We ran DFT-HSE06 on Ba(O2)2 (space group C2/c) and found that its theoretical min. direct gap is 0.23 eV. We ran DFT-PBEsol on orthorhombic MgGeN2 and found that its volume is 11.8 Å3/atom. When the (101) surface of TaGa3 (space group I4/mmm) is calculated with DFT-r2SCAN, the surface energy per unit area is 1.35 J/m^2. When Sc3MgO (space group Pm-3m) is calculated with r2SCAN+rVV10, the elongation of the equilibrium crystal habit is 1, the degree of flatness of the equilibrium particle shape is 1, the percentage area of the main crystallographic form in the equilibrium habit is 40 %, the mean specific surface energy of the Wulff polyhedron is 1.489 J/m^2, the ΔEf (5 nm particle) is -1.142 eV per atom and the Wulff crystal sphericity is 0.96. When La3FeBr3 (space group P2_1/m) is calculated with r2SCAN+rVV10, the maximum on-site magnetic moment is 0.80 Bohr magnetons, the net magnetization is 0.00 T and the energy by which FM order is favored over the best competing order is -45 meV per magnetic atom. We ran DFT-r2SCAN on a (130)-oriented surface of Pr2Pt3 (space group Cmce) and found that its surface energy per unit area is 1.23 J/m^2. We ran DFT-r2SCAN on a (112)-oriented surface of HgZn16Be15Te32 (space group I-4m2) and found that its surface energy per unit area is 0.66 J/m^2. We ran DFT-HSE06 on ZrSn4O10 (space group P-1) and found that its theoretical band gap is 3.69 eV. We ran DFT-r2SCAN on a (102)-oriented surface of PrAsTe (space group Pnma) (remark: may be polar) and found that its surface energy per unit area is 0.71 J/m^2. When Pt2Au (space group P-3m1) is calculated with revTPSS, the ρ is 20.83 g/cc and the N(EF) is 1.21 per eV per atom. When YHf3N4 (space group P6_3/mmc) is calculated with DFT-r2SCAN, the shear modulus G is 161 GPa and the elastic modulus is 396 GPa. When a (12-32)-oriented surface of Mn4Fe3Al (space group R-3m) is calculated with DFT-r2SCAN, the surface energy per unit area is 1.89 J/m^2. We ran DFT (LDA) on Hf2Ni (space group I4/mcm) and found that its E_f is -0.37 eV per atom. When Hf2TiN2 (space group C2/m) is calculated with DFT-r2SCAN, the elongation of the equilibrium crystal habit is 1.11, the degree of flatness of the equilibrium particle shape is 1, the percentage area of the main crystallographic form in the equilibrium habit is 32 %, the mean specific surface energy of the Wulff polyhedron is 1.917 J/m^2, the ΔEf (5 nm particle) is -1.393 eV per atom and the Wulff crystal sphericity is 0.85. We ran r2SCAN+rVV10 on PbRu15C64O64 (space group C2/m) and found that its E_f is -0.66 eV per atom. When Sr23CaSn4O32 (space group Cmmm) is calculated with r2SCANh, the volume is 17.1 Å3/atom.